{"formula": "NiCuSn2", "sg": "Pmma, #51", "xc": "SevenNet-l3i5 (machine-learned potential)", "remark": "without LO-TO splitting", "ω_max(Γ) [1/cm]": 265}
{"formula": "GeSi11", "sg": "C2, #5", "xc": "DFT (LDA)", "remark": "doubtful", "me* [m_0]": 0.28}
{"formula": "ordered HgSe0.5Te0.5", "sg": "R3m, #160", "case": "at 3 GPa", "xc": "DFT-PBEsol", "remark": "without LO-TO splitting", "ω_max(Γ) [1/cm]": 177}
{"formula": "Cd2SeTe", "sg": "P3m1", "xc": "r2SCAN+rVV10", "ΔHf [eV/atom]": -0.60}